Computed values

## trigonal SrMgZnN2 in P3m1
Meep, on r2SCAN with the gap of HSE06 results
wire-grid extinction ratio (ER) at λ = 193 nm: 47.2 dB
wire-grid transmission for the passed polarisation at 193 nm: 27 %

## triclinic LiBa4Ge2ON5 in P-1
Meep, on r2SCAN with the gap of HSE06 results
wire-grid extinction ratio (ER) at λ = 193 nm: 49.0 dB